[rev-vdW-DF2] H-transfer step from adsorbed BH2 to the W(110) surface, BH2* → BH* + H*: B-H distance in the transition state (breaking bond) = 1.79 Å, magnitude of the transition state's imaginary frequency (rigid slab) = 684 cm-1, net Bader charge on the adsorbate in the transition state = -0.83 e, zero-point correction to the forward barrier = -0.07 eV
[rev-vdW-DF2] H-transfer step from adsorbed BHBr to the Mo(110) surface, BHBr* → BBr* + H*: B-H distance in the transition state (breaking bond) = 1.72 Å, magnitude of the transition state's imaginary frequency (rigid slab) = 654 cm-1, net Bader charge on the adsorbate in the transition state = -0.84 e, zero-point correction to the forward barrier = -0.08 eV
[rev-vdW-DF2] H-transfer step from adsorbed BH2 to the Ru(10-11) surface, BH2* → BH* + H*: B-H distance in the transition state (breaking bond) = 1.75 Å, magnitude of the transition state's imaginary frequency (rigid slab) = 506 cm-1, net Bader charge on the adsorbate in the transition state = -0.25 e, zero-point correction to the forward barrier = -0.02 eV
[rev-vdW-DF2] hydrogen atom transfer from adsorbed BH2N(C(CH3)(NCH(CH3)2))(CH(CH3)2) to the Co(0001) surface leaving adsorbed BHN(C(CH3)(NCH(CH3)2))(CH(CH3)2): B-H distance in the transition state (breaking bond) = 1.83 Å, magnitude of the transition state's imaginary frequency (rigid slab) = 659 cm-1, net Bader charge on the adsorbate in the transition state = -0.64 e, zero-point correction to the forward barrier = -0.11 eV
[rev-vdW-DF2] dissociation of BH2OCH(CH2N(CH3)2)(CH3)* into BHOCH(CH2N(CH3)2)(CH3)* and H* on Cu(111): B-H distance in the transition state (breaking bond) = 1.78 Å, magnitude of the transition state's imaginary frequency (rigid slab) = 531 cm-1, net Bader charge on the adsorbate in the transition state = -0.27 e, zero-point correction to the forward barrier = -0.10 eV